Simulation summary

DFT-PBE run on Li₆NiCl₈ (space group Fm3̄m, #225) finished: Poisson's ratio (Hill average) = 0.252, longitudinal speed of sound in a polycrystal = 4.742 km/s, transverse speed of sound in a polycrystal = 2.731 km/s, elastic Debye temperature = 344.1 K